With r2SCAN meta-GGA, we obtain for a thin film exposing the (100) face of FeCo$_4$Ge (about 15 Å thick (on the ordered crystal's own axes), with Ni for the outermost Co) a work function Φ of 4.4 eV.
With DFT (PBEsol), we obtain for the (10-11) facet of AlB2-type CrB$_2$ in P6/mmm (5.8 Å film) a work function Φ of 5.1 eV. Measurements on CrB2 (P6/mmm) find a work function of 3.2 eV (298 K).
With r2SCAN+SOC, we obtain for the (010) facet of MoPt2-type WPt$_2$ (3.9 Å film) a work function Φ of 5.4 eV.
With DFT (PBEsol), we obtain for a thin film exposing the (001) face of ScIrAl$_2$ (about 14 Å thick (on the ordered crystal's own axes)) a work function Φ of 4.0 eV.
Calculations on the (11-20) facet of hexagonal Ta$_2$WN$_3$ in P-6m2 (4.4 Å film) with r2SCAN meta-GGA yield a work function Φ of 4.2 eV.
With DFT-LDA, we obtain for the (110) facet of orthorhombic IrAl$_3$ in Pnma (7.8 Å film) a work function Φ of 4.5 eV.
With DFT-LDA, we obtain for the (10-10) facet of hexagonal Y$_3$Pd$_2$Ga$_3$Ge in P-62m (6.4 Å film) a work function Φ of 3.0 eV.
With mBEEF, we obtain for the (010) facet of monoclinic LaPdCuSn$_2$ in P2$_1$/m (8.9 Å film) a work function Φ of 4.2 eV.
Calculations on the (11-20) facet of rhombohedral SrCa$_2$Zn$_2$Ga$_2$ in R-3m (6.7 Å film) with r2SCAN meta-GGA yield a work function Φ of 3.2 eV.
Calculations on the (11-20) facet of hexagonal Co$_2$Ni$_2$InSb in P-6m2 (6.4 Å film) with DFT (PBEsol) (remark: not the ground state) yield a work function Φ of 4.7 eV.
With r2SCAN meta-GGA, we obtain for the (110) facet of tetragonal Pt$_3$AuZn$_2$ in P4/mmm (8.0 Å film) a work function Φ of 5.0 eV.
With OFR2, we obtain for the (100) surface of CrP2 in C2/m (14.1 Å film) a work function Φ of 4.5 eV.